With binary-encounter-Bethe (BEB) theory on G0W0 levels//ωB97X-D3(BJ), we obtain for gaseous ReO3Me (name: methyltrioxorhenium) (remark: not checked against measurements) a total electron-impact ionization cross section at 200 eV of 9.99 Å², a total electron-impact ionization cross section at 500 eV of 6.19 Å² and a total electron-impact ionization cross section at 1000 eV of 3.84 Å².